Computed values

When BaPr2In2O7 (P42/mnm) is calculated with r2SCAN shifted to the HSE06 gap (remark: 4f levels left out), the energy at which direct absorption first reaches 1 per micrometre is 4.58 eV, the calculated absorption edge offset above Eg is 0.55 eV, the energy at which direct absorption first reaches 10 per micrometre is 5.24 eV, the direct contribution to the absorption coefficient at 589 nm is 0.00 per μm and the ideal solar cell efficiency for a 0.5 μm thick absorber with direct absorption only is 0.0 %.
When UTa2OS6Cl6 (P-1) is calculated with r2SCAN+rVV10 shifted to the HSE06 gap, the energy at which direct absorption first reaches 1 per micrometre is 2.99 eV, the calculated absorption edge offset above Eg is 0.13 eV, the energy at which direct absorption first reaches 10 per micrometre is 4.82 eV, the direct contribution to the absorption coefficient at 589 nm is 0.00 per μm and the ideal solar cell efficiency for a 0.5 μm thick absorber with direct absorption only is 2.8 %.
When BaGeSiS4 (P21/m) is calculated with r2SCAN+rVV10 shifted to the HSE06 gap, the energy at which direct absorption first reaches 1 per micrometre is 3.65 eV, the calculated absorption edge offset above Eg is 0.25 eV, the energy at which direct absorption first reaches 10 per micrometre is 4.03 eV, the direct contribution to the absorption coefficient at 589 nm is 0.00 per μm and the ideal solar cell efficiency for a 0.5 μm thick absorber with direct absorption only is 0.8 %.
When KBeP3O9 (P212121) is calculated with r2SCAN shifted to the HSE06 gap, the energy at which direct absorption first reaches 1 per micrometre is 8.19 eV, the calculated absorption edge offset above Eg is 0.61 eV, the energy at which direct absorption first reaches 10 per micrometre is 9.57 eV, the direct contribution to the absorption coefficient at 589 nm is 0.00 per μm and the ideal solar cell efficiency for a 0.5 μm thick absorber with direct absorption only is 0.0 %.
When C12H11NO2 (P-1) is calculated with r2SCAN+rVV10 shifted to the HSE06 gap, the energy at which direct absorption first reaches 1 per micrometre is 3.41 eV, the calculated absorption edge offset above Eg is 0.12 eV, the energy at which direct absorption first reaches 10 per micrometre is 3.43 eV, the direct contribution to the absorption coefficient at 589 nm is 0.00 per μm and the ideal solar cell efficiency for a 0.5 μm thick absorber with direct absorption only is 1.6 %.
We ran r2SCAN shifted to the HSE06 gap on Li4Zn(NH2)6 (C2221) and found that its energy at which direct absorption first reaches 1 per micrometre is 4.43 eV, its calculated absorption edge offset above Eg is 0.04 eV, its energy at which direct absorption first reaches 10 per micrometre is 5.93 eV, its direct contribution to the absorption coefficient at 589 nm is 0.00 per μm and its ideal solar cell efficiency for a 0.5 μm thick absorber with direct absorption only is 0.0 %.
When BaCo(SeO3)2 (C2/c) is calculated with r2SCAN+U shifted to the HSE06 gap, the energy at which direct absorption first reaches 1 per micrometre is 4.25 eV, the calculated absorption edge offset above Eg is 0.10 eV, the energy at which direct absorption first reaches 10 per micrometre is 5.06 eV, the direct contribution to the absorption coefficient at 589 nm is 0.00 per μm and the ideal solar cell efficiency for a 0.5 μm thick absorber with direct absorption only is 0.0 %.
We ran r2SCAN+rVV10 shifted to the HSE06 gap on SrCa2PbSe4 (P2/m) and found that its energy at which direct absorption first reaches 1 per micrometre is 3.07 eV, its calculated absorption edge offset above Eg is 0.22 eV, its energy at which direct absorption first reaches 10 per micrometre is 3.60 eV, its direct contribution to the absorption coefficient at 589 nm is 0.00 per μm and its ideal solar cell efficiency for a 0.5 μm thick absorber with direct absorption only is 3.8 %.
When MgAl2H8 (P-3m1) is calculated with r2SCAN+rVV10 shifted to the HSE06 gap, the energy at which direct absorption first reaches 1 per micrometre is 6.19 eV, the calculated absorption edge offset above Eg is 0.44 eV, the energy at which direct absorption first reaches 10 per micrometre is 6.49 eV, the direct contribution to the absorption coefficient at 589 nm is 0.00 per μm and the ideal solar cell efficiency for a 0.5 μm thick absorber with direct absorption only is 0.0 %.
When Cs2NdTbS4 (P-3m1) is calculated with r2SCAN+rVV10 shifted to the HSE06 gap (remark: 4f levels left out), the energy at which direct absorption first reaches 1 per micrometre is 3.51 eV, the calculated absorption edge offset above Eg is 0.48 eV, the energy at which direct absorption first reaches 10 per micrometre is 3.65 eV, the direct contribution to the absorption coefficient at 589 nm is 0.00 per μm and the ideal solar cell efficiency for a 0.5 μm thick absorber with direct absorption only is 1.0 %.
When CoAsO4 (C2/m) is calculated with r2SCAN+U+rVV10 shifted to the HSE06 gap, the energy at which direct absorption first reaches 1 per micrometre is 4.57 eV, the calculated absorption edge offset above Eg is 0.35 eV, the energy at which direct absorption first reaches 10 per micrometre is 4.62 eV, the direct contribution to the absorption coefficient at 589 nm is 0.00 per μm and the ideal solar cell efficiency for a 0.5 μm thick absorber with direct absorption only is 0.0 %.
When C3H10Cd2N2Se2 (Cmc21) is calculated with r2SCAN+rVV10 shifted to the HSE06 gap, the energy at which direct absorption first reaches 1 per micrometre is 3.40 eV, the calculated absorption edge offset above Eg is 0.00 eV, the energy at which direct absorption first reaches 10 per micrometre is 3.83 eV, the direct contribution to the absorption coefficient at 589 nm is 0.00 per μm and the ideal solar cell efficiency for a 0.5 μm thick absorber with direct absorption only is 1.7 %.
When Ca2TiO4 (I4/mmm) is calculated with r2SCAN shifted to the HSE06 gap, the energy at which direct absorption first reaches 1 per micrometre is 4.54 eV, the calculated absorption edge offset above Eg is 1.10 eV, the energy at which direct absorption first reaches 10 per micrometre is 4.67 eV, the direct contribution to the absorption coefficient at 589 nm is 0.00 per μm and the ideal solar cell efficiency for a 0.5 μm thick absorber with direct absorption only is 0.0 %.
When Ba2CuO2F2 (I4/mmm) is calculated with r2SCAN shifted to the HSE06 gap, the energy at which direct absorption first reaches 1 per micrometre is 3.53 eV, the calculated absorption edge offset above Eg is 0.89 eV, the energy at which direct absorption first reaches 10 per micrometre is 3.53 eV, the direct contribution to the absorption coefficient at 589 nm is 0.00 per μm and the ideal solar cell efficiency for a 0.5 μm thick absorber with direct absorption only is 0.8 %.
We ran r2SCAN+rVV10 shifted to the HSE06 gap on CsLuS2 (R-3m) and found that its energy at which direct absorption first reaches 1 per micrometre is 3.75 eV, its calculated absorption edge offset above Eg is 0.79 eV, its energy at which direct absorption first reaches 10 per micrometre is 3.91 eV, its direct contribution to the absorption coefficient at 589 nm is 0.00 per μm and its ideal solar cell efficiency for a 0.5 μm thick absorber with direct absorption only is 0.3 %.
We ran r2SCAN shifted to the HSE06 gap on Pb(OH)Br (Pnma) and found that its energy at which direct absorption first reaches 1 per micrometre is 4.18 eV, its calculated absorption edge offset above Eg is 0.06 eV, its energy at which direct absorption first reaches 10 per micrometre is 4.61 eV, its direct contribution to the absorption coefficient at 589 nm is 0.00 per μm and its ideal solar cell efficiency for a 0.5 μm thick absorber with direct absorption only is 0.0 %.
When C18H18N4O10S2 (P-1) is calculated with r2SCAN+rVV10 shifted to the HSE06 gap, the energy at which direct absorption first reaches 1 per micrometre is 3.49 eV, the calculated absorption edge offset above Eg is 0.05 eV, the energy at which direct absorption first reaches 10 per micrometre is 4.02 eV, the direct contribution to the absorption coefficient at 589 nm is 0.00 per μm and the ideal solar cell efficiency for a 0.5 μm thick absorber with direct absorption only is 1.1 %.
When K2CuTaS4 (Fddd) is calculated with r2SCAN+rVV10 shifted to the HSE06 gap, the energy at which direct absorption first reaches 1 per micrometre is 3.57 eV, the calculated absorption edge offset above Eg is 0.18 eV, the energy at which direct absorption first reaches 10 per micrometre is 3.81 eV, the direct contribution to the absorption coefficient at 589 nm is 0.00 per μm and the ideal solar cell efficiency for a 0.5 μm thick absorber with direct absorption only is 1.0 %.
We ran r2SCAN+U shifted to the HSE06 gap on Ba3CaCo2O8 (P-3m1) and found that its energy at which direct absorption first reaches 1 per micrometre is 3.19 eV, its calculated absorption edge offset above Eg is 0.07 eV, its energy at which direct absorption first reaches 10 per micrometre is 3.32 eV, its direct contribution to the absorption coefficient at 589 nm is 0.00 per μm and its ideal solar cell efficiency for a 0.5 μm thick absorber with direct absorption only is 2.9 %.
When SrMg14FeO16 (Pmmm) is calculated with r2SCAN+U shifted to the HSE06 gap, the energy at which direct absorption first reaches 1 per micrometre is 4.52 eV, the calculated absorption edge offset above Eg is 1.49 eV, the energy at which direct absorption first reaches 10 per micrometre is 5.90 eV, the direct contribution to the absorption coefficient at 589 nm is 0.00 per μm and the ideal solar cell efficiency for a 0.5 μm thick absorber with direct absorption only is 0.0 %.
When C15H12ClN5O (P21) is calculated with r2SCAN+rVV10 shifted to the HSE06 gap, the energy at which direct absorption first reaches 1 per micrometre is 3.89 eV, the calculated absorption edge offset above Eg is 0.09 eV, the energy at which direct absorption first reaches 10 per micrometre is 3.99 eV, the direct contribution to the absorption coefficient at 589 nm is 0.00 per μm and the ideal solar cell efficiency for a 0.5 μm thick absorber with direct absorption only is 0.1 %.
We ran r2SCAN shifted to the HSE06 gap on Bi2BrF5 (Immm) and found that its energy at which direct absorption first reaches 1 per micrometre is 4.77 eV, its calculated absorption edge offset above Eg is 0.20 eV, its energy at which direct absorption first reaches 10 per micrometre is 4.93 eV, its direct contribution to the absorption coefficient at 589 nm is 0.00 per μm and its ideal solar cell efficiency for a 0.5 μm thick absorber with direct absorption only is 0.0 %.
When ferroelectric LiTaO3 is calculated with r2SCAN shifted to the HSE06 gap, the energy at which direct absorption first reaches 1 per micrometre is 5.47 eV, the calculated absorption edge offset above Eg is 0.05 eV, the energy at which direct absorption first reaches 10 per micrometre is 5.77 eV, the direct contribution to the absorption coefficient at 589 nm is 0.00 per μm and the ideal solar cell efficiency for a 0.5 μm thick absorber with direct absorption only is 0.0 %.
We ran r2SCAN+rVV10 shifted to the HSE06 gap on C20H18 (C2) and found that its energy at which direct absorption first reaches 1 per micrometre is 4.06 eV, its calculated absorption edge offset above Eg is 0.25 eV, its energy at which direct absorption first reaches 10 per micrometre is 4.07 eV, its direct contribution to the absorption coefficient at 589 nm is 0.00 per μm and its ideal solar cell efficiency for a 0.5 μm thick absorber with direct absorption only is 0.0 %.